Computed values

At the PBEsol level, Al2TaTi [P4/mmm] shows a density of 7.334 g/cc, a mean nearest-neighbor separation of 2.803 Å, a lattice parameter a of 3.964 Å, a c of 4.073 Å and a mean Al-site bond distance (CN = 12) of 2.829 Å.
At the LDA level, Sn3CGe2 [P3m1] (remark: doubtful: it includes the strain energy of another functional's geometry) shows a ΔH_f of 0.5 eV atom⁻¹.
According to WC, hexagonal tungsten mononitride [P-6m2] (+1% biaxial strain in the (0001) plane) has a near-Fermi-level density of states (DOS, window half-width ≈ 0.2 eV) of 0.480 states/eV per atom, a mean Fermi velocity ⟨v_F⟩ of 7.390 10⁵ m/s, an E_strain of 4.171 meV/atom and a direction-averaged in-plane stress σ_ip (positive for tension) of 6.335 GPa.
According to PBE, GdPtHgCd [F-43m] (+2.4% uniaxial strain along [111]) has a near-Fermi-level density of states (DOS, window half-width ≈ 0.2 eV) of 0.612 states/eV per atom, a mean Fermi velocity ⟨v_F⟩ of 6.368 10⁵ m/s, a spin polarisation of the electronic states near the Fermi level of -3.72 %, a largest local magnetic moment (spin contribution) of 6.968 Bohr magnetons, an E_strain of 1.498 meV/atom and an axial stress under uniaxial loading (tensile positive) of 0.859 GPa.
At the PET-MAD-S 1.6 (machine-learned potential) level, ordered In0.625Ga0.375N [Cmm2] shows a K_0 of 155 GPa.
According to PBEsol, ordered Ni2Si0.5Ge0.5 [P-6m2] has a density of 8.414 g/cc, a mean nearest-neighbor separation of 2.324 Å, a lattice parameter a of 3.922 Å, a c of 4.969 Å and a mean first-shell distance at the Ni site of 2.529 Å.
At the PBE level, LaYSi2O7 [C2] shows an effective mass of electrons of 0.56 m0.
According to PBE, anatase-type tin dioxide has a hole eff. mass (directional harmonic avg.) of 4.375 m0.
According to MACE-MPA-0 (machine-learned potential), NiIr5Ti4 [P4/mmm] has a ΔH_f of -0.7 eV atom⁻¹.
At the PET-OMAD-S+D3(BJ) (machine-learned potential) level, ordered AlAs0.5Sb0.5 [P3m1] shows a volume of 25 Å³ per atom.
According to PBEsol, Bi2RuVO6 [P4/mmm] (at 8 GPa) has a calculated E_g of 0.0 eV.
According to PET-MAD-S 1.6 (machine-learned potential), ordered Sr0.5Ca0.5HfO3 [I-42m] (-1.2% biaxial strain in the (001) plane) has a volume of 13 Å³ per atom.